First-principles data

According to r²SCAN, Ga₄In₂N₄SbP [#8] has an average distance between In and its 2 nearest neighbours of 2.341 Å.